Calculated properties

With r²SCAN on HSE06 geometries, we obtain for a N vacancy in β-Si3N4 (P6_3/m) (charge 0, spin 1/2, on the N site with 3 Si at a mean 1.73 Å, about Cs symmetry, nucleus: N with 3 Si at 1.73 Å, 4.37 Å from the atom with the most spin, mean of 2 alike) a quadrupole coupling eQVzz/h of ¹⁴N of -2.28 MHz and a net spin on the atom (in its Voronoi cell) of 0.005 electrons.